[LDA] ZrO2:Y (Pca2₁, Y on 12.5% of cation sites, 3.12% of O sites vacant for charge balance), dopants filling adjacent (010) cation planes in turn, at zero stress, Zr28Y4O62 supercell without domain walls, tensor axes: 1 long axis, 3 along P (P = 0 in fluorite) (remark: not checked against measurements; the polar phase is strongly distorted; functionals disagree widely): piezoelectric constant d33 = 4.5 pm/V, piezoelectric constant d33,f of a clamped film (along c) = 6.62 pm/V
[r²SCAN] InGaZnO4 in the amorphous phase, Zn atom (bonded to 5 O; 3.69 Å from the defect) at an O vacancy holding two H (charge +2; as one H on metal and a hydroxyl; the missing O was bonded to 3 In and 1 Zn; nearest metals In at 2.0 Å, In at 2.3 Å, In at 2.4 Å, Zn at 2.4 Å and Zn at 3.0 Å) (remark: such values missed their lab check; a learned potential made the glass): quadrupole coupling C_Q of ⁶⁷Zn = 30.7 MHz, field-gradient asymmetry η = 0.65